Simulation summary

Calculations on ZrN(10-10) surface (P6_3/mmc, no. 194) (film thickness 11.1 Å) with PET-OMAD-S (machine-learned potential) yield a γ_surf of 1.72 J/m².

Calculations on orthorhombic SrZrO3(100) surface (Pnma, no. 62) (film thickness 8.8 Å) with MACE-MPA-0 (machine-learned potential) yield a γ_surf of 1.09 J/m².

With PET-OMat-S (machine-learned potential), we obtain for a (001)-oriented surface of cuprostibite (Cu2Sb) (film thickness 6.2 Å) a γ_surf of 0.56 J/m².

With DFT (PBE), we obtain for fcc Cu(110) surface (film thickness 8.7 Å) a γ_surf of 1.95 J/m². As measured, Cu (Fm-3m) has a mean surface energy of 1.75 J/m² (in ultra high vacuum or helium).

With DFT (PBE), we obtain for perovskite BaZrS3(001) surface (Pnma, no. 62) (film thickness 13.9 Å) (remark: doubtful: it includes the strain energy of another functional's geometry) a γ_surf of 0.53 J/m².

Calculations on CSi3(11-20) surface (R3m, no. 160) (film thickness 8.2 Å) with Tersoff (force field) yield a γ_surf of 0.89 J/m².

With MACE-MPA-0 (machine-learned potential), we obtain for AcH2(111) surface (Fm-3m, no. 225) (film thickness 10.1 Å) a γ_surf of 0.56 J/m².

Calculations on BiSb(11-20) surface (R3m, no. 160) (film thickness 8.9 Å) with DFT (PBE) (remark: doubtful: it includes the strain energy of another functional's geometry) yield a γ_surf of 0.28 J/m².